Computed values

crystal & space group & theory & remark & net moment [μB per atom] \\
\hline
orthorhombic RuB$_4$ & Pmmn, #59 & DFT (r2SCAN) & - & 0.00 \\
trigonal PtTa$_2$Se$_6$ & P$\bar{3}$1m, #162 & r2SCAN+D4 & the magnetic order is undecided & 0.00 \\
Ba4Mo3O10 & P21 & hybrid DFT (HSE06) & - & 0.00 \\
orthorhombic GaCd$_2$CuS$_4$ & Pmn2$_1$, #31 & DFT (r2SCAN) & - & 0.00 \\
rhombohedral BiGdTe$_3$ & R3m, #160 & r2SCAN+rVV10 & the magnetic order is undecided & 1.40 \\
monoclinic Bi$_{24}$AgSb$_7$Se$_{48}$ & Cm, #8 & r2SCAN+rVV10 & - & 0.00 \\
inverse spinel SnZn$_2$O$_4$ & P4$_1$22, #91 & r2SCAN+rVV10 & - & 0.00 \\
trigonal W$_8$TiAl$_{15}$O$_{48}$ & P312, #149 & hybrid DFT (HSE06) & the magnetic order is undecided & 0.01 \\
Hf3TaN2 & P63/mmc & DFT (r2SCAN) & - & 0.00 \\
monoclinic Ba$_3$P$_{14}$ & P2$_1$/c, #14 & r2SCAN+rVV10 & - & 0.00 \\
rhombohedral SbSiTe₃ & R-3 & r2SCAN+rVV10 & - & 0.00 \\
tetragonal CaSrS$_2$ & P4/mmm, #123 & DFT (r2SCAN) & - & 0.00 \\
Ca7CuV8O16 & C2/m & r2SCAN+U & - & 0.01 \\
hexagonal BiHf$_2$N & P6$_3$/mmc, #194 & DFT (r2SCAN) & - & 0.00 \\
tetragonal Au$_4$Cr & I4/m, #87 & DFT (r2SCAN) & - & 0.00 \\
Ca7PbSn4Se16 & C2/m & HSEsol & - & 0.00 \\
trigonal MgSb$_4$Te$_7$ & P$\bar{3}$m1, #164 & optB86b-vdW & - & 0.00 \\
tetragonal AgPt$_4$Fe$_3$ & P4/mmm, #123 & DFT (r2SCAN) & - & 1.38 \\
rhombohedral CuBa$_{16}$Ge$_{15}$Si$_{16}$ & R3, #146 & DFT (r2SCAN) & - & 0.00 \\
rhombohedral V$_2$Nb$_2$BaO$_{11}$ & R$\bar{3}$m, #166 & DFT (r2SCAN) & - & 0.00 \\
γ-AlH$_3$ & - & hybrid DFT (HSE06) & - & 0.00 \\
orthorhombic AgCu$_2$Y$_6$ & Immm, #71 & r2SCAN+rVV10 & - & 0.00 \\
tetragonal Zn$_{32}$O$_{16}$TeS$_{15}$ & I$\bar{4}$, #82 & r2SCANh & - & 0.00 \\
rhombohedral Hf$_4$N$_3$ & R3m, #160 & r2SCAN+rVV10 & - & 0.10 \\
cubic SnPb$_3$Te$_4$ & Pm$\bar{3}$m, #221 & r2SCAN+rVV10 & - & 0.00 \\
orthorhombic Ta$_2$CuS$_4$ & Pmc2$_1$, #26 & DFT (r2SCAN) & - & 0.00 \\
Ba3SnO & Imma & hybrid DFT (HSE06) & - & 0.00 \\
tetragonal Ga$_6$La & P4/nbm, #125 & DFT (r2SCAN) & - & 0.00 \\
orthorhombic CuY$_2$RbS$_4$ & Cmcm, #63 & r2SCAN+rVV10 & - & 0.00 \\
Sc4SeS2 & R-3m & r2SCAN+rVV10 & - & 0.00 \\
TaS5 & Cmcm & r2SCAN+rVV10 & - & 0.00 \\
calciotantite (Ta$_4$CaO$_{11}$) & - & DFT (r2SCAN) & - & 0.00 \\